First-principles data

## NbBiSrBaO$_6$ (I$\bar{4}$, No. 82)
SevenNet-0+D3(BJ) (machine-learned potential) results
remark: doubtful: the cell and its end members may not have kept one structure
energy of mixing from Ba2BiNbO6 and Sr2BiNbO6 in the I4/m structure: 1.009 meV/atom